| compound | space group | theory | result |
|---|---|---|---|
| Tl5SbSe6 | C2/m | r²SCAN+rVV10 | ε_2^inter(0.5 eV) 26; ε_2^inter(0.75 eV) 48; ε_2^inter(1 eV) 26; ε_2^inter(1.25 eV) 13; ε_2^inter(1.5 eV) 8.0; ε_2^inter(2 eV) 17 |
| PdGe2Te4 | R-3m | r²SCAN+rVV10 | ε_2^inter(3 eV) 15; ε_2^inter(5 eV) 6.2 |
| Cu12Zn3Ge (copper zinc germanide) | P4/mmm | DFT-r2SCAN | ε_2^inter(0.5 eV) 88; ε_2^inter(0.75 eV) 33; ε_2^inter(1 eV) 15; ε_2^inter(1.25 eV) 12; ε_2^inter(1.5 eV) 8.2; ε_2^inter(2 eV) 5.3 |
| Mg-Au-In compound Mg6Au5In | Immm | DFT-r2SCAN | ε_2^inter(3 eV) 2.5; ε_2^inter(5 eV) 3.4 |
| Mg3Pd2Ag2 | C2/m | DFT-r2SCAN | ε_2^inter(0.5 eV) 69; ε_2^inter(0.75 eV) 51; ε_2^inter(1 eV) 27; ε_2^inter(1.25 eV) 17; ε_2^inter(1.5 eV) 11; ε_2^inter(2 eV) 4.2 |
| Sc3CuGa3Ge2 | P-62m | DFT-r2SCAN | ε_2^inter(3 eV) 19; ε_2^inter(5 eV) 9.2 |
| Mg-Ir-Al compound Mg3Ir4Al | P4/mmm | DFT-r2SCAN | ε_2^inter(0.5 eV) 46; ε_2^inter(0.75 eV) 23; ε_2^inter(1 eV) 8.4; ε_2^inter(1.25 eV) 6.1; ε_2^inter(1.5 eV) 6.0; ε_2^inter(2 eV) 10 |
| WCoNi2 | I-4m2 | DFT-r2SCAN | ε_2^inter(0.5 eV) 36; ε_2^inter(0.75 eV) 41; ε_2^inter(1 eV) 38; ε_2^inter(1.25 eV) 36; ε_2^inter(1.5 eV) 33; ε_2^inter(2 eV) 37 |
| Y2InGe (yttrium indium germanide) | P2_1/m | DFT-r2SCAN | ε_2^inter(0.5 eV) 27; ε_2^inter(0.75 eV) 24; ε_2^inter(1 eV) 15; ε_2^inter(1.25 eV) 13; ε_2^inter(1.5 eV) 13; ε_2^inter(2 eV) 12 |
| Sr2FeHfO6 (strontium iron hafnium oxide) | P4/mmm | r²SCAN+U | ε_2^inter(3 eV) 4.8; ε_2^inter(5 eV) 0.65 |
| La-Pd-Al compound LaPd2Al10 | Fmmm | DFT-r2SCAN | ε_2^inter(0.5 eV) 129; ε_2^inter(0.75 eV) 83; ε_2^inter(1 eV) 62; ε_2^inter(1.25 eV) 51; ε_2^inter(1.5 eV) 38; ε_2^inter(2 eV) 29 |
| Ca2Pt6As | C2/m | DFT-r2SCAN | ε_2^inter(0.5 eV) 56; ε_2^inter(0.75 eV) 44; ε_2^inter(1 eV) 42; ε_2^inter(1.25 eV) 39; ε_2^inter(1.5 eV) 33; ε_2^inter(2 eV) 17 |
| Ca2CuGa7 | P-4m2 | DFT-r2SCAN | ε_2^inter(0.5 eV) 20; ε_2^inter(0.75 eV) 35; ε_2^inter(1 eV) 23; ε_2^inter(1.25 eV) 25; ε_2^inter(1.5 eV) 25; ε_2^inter(2 eV) 27 |
| Ba-Ir-Sn compound BaIrSn2 | Cmcm | DFT-r2SCAN | ε_2^inter(0.5 eV) 39; ε_2^inter(0.75 eV) 29; ε_2^inter(1 eV) 19; ε_2^inter(1.25 eV) 15; ε_2^inter(1.5 eV) 14; ε_2^inter(2 eV) 11 |
| Ta-Rh-Pd compound Ta5Rh4Pd | P4/mmm | DFT-r2SCAN | ε_2^inter(0.5 eV) 68; ε_2^inter(0.75 eV) 33; ε_2^inter(1 eV) 26; ε_2^inter(1.25 eV) 22; ε_2^inter(1.5 eV) 22; ε_2^inter(2 eV) 24 |
| Al3Si (aluminum silicide) | Pm-3m | DFT-r2SCAN | ε_2^inter(0.5 eV) 99; ε_2^inter(0.75 eV) 105; ε_2^inter(1 eV) 48; ε_2^inter(1.25 eV) 34; ε_2^inter(1.5 eV) 34; ε_2^inter(2 eV) 35 |
| Zr6CN5 | C2/m | DFT-r2SCAN | ε_2^inter(3 eV) 1.3; ε_2^inter(5 eV) 6.8 |
| ordered Mg0.6Zn0.4 | P4_2/mnm | DFT-r2SCAN | ε_2^inter(0.5 eV) 145; ε_2^inter(0.75 eV) 72; ε_2^inter(1 eV) 59; ε_2^inter(1.25 eV) 55; ε_2^inter(1.5 eV) 43; ε_2^inter(2 eV) 21 |
| Sc8Se (scandium selenide) | P-62m | DFT-r2SCAN | ε_2^inter(0.5 eV) 16; ε_2^inter(0.75 eV) 13; ε_2^inter(1 eV) 23; ε_2^inter(1.25 eV) 24; ε_2^inter(1.5 eV) 25; ε_2^inter(2 eV) 22 |
| Ag-Au-Sn compound AgAuSn4 | I-4m2 | DFT-r2SCAN | ε_2^inter(3 eV) 6.1; ε_2^inter(5 eV) 3.6 |
| TiNb2Sn | P4/mmm | DFT-r2SCAN | ε_2^inter(0.5 eV) 58; ε_2^inter(0.75 eV) 50; ε_2^inter(1 eV) 39; ε_2^inter(1.25 eV) 37; ε_2^inter(1.5 eV) 32; ε_2^inter(2 eV) 26 |
| K3Ag4F12 (potassium silver fluoride) | Im-3 | DFT-r2SCAN | ε_2^inter(3 eV) 0.22; ε_2^inter(5 eV) 0.07 |
| Cu-Zn-Al compound CuZnAl | Pnma | DFT-r2SCAN | ε_2^inter(3 eV) 17; ε_2^inter(5 eV) 5.0 |
| YZrGe (yttrium zirconium germanide) | P4/nmm | DFT-r2SCAN | ε_2^inter(3 eV) 13; ε_2^inter(5 eV) 8.5 |